DFT results

clean CoSi2(111) (Si-Co-Si trilayer at the surface) after uptake of 8.2 I/nm², 1.10 nm² cell by r2SCAN+rVV10 → work function 4.08 eV, change in work function from the unmodified surface -1.25 eV
cubic TaN (No. 225), freestanding 0.78-nm-thick (110)-oriented thin film, 5 atomic layers by RPBE on rescaled r2SCAN geometries (remark: this method missed its lab check on elements' work functions) → work function 3.96 eV
cubic RuSi (No. 221), unsupported nanowire of diameter 0.96 nm with its axis along [110], made, 24 atoms per repeat, as Ru12Si12 by RPBE on rescaled r2SCAN geometries (remark: this method missed its lab check on elements' work functions) → work function 4.30 eV
tetragonal Ta2Si (No. 140), unsupported nanowire of diameter 0.49 nm with its axis along [001], made, 6 atoms per repeat, as Ta4Si2 by RPBE on rescaled r2SCAN geometries (remark: this method missed its lab check on elements' work functions; run without spin, though it may be magnetic) → work function 4.04 eV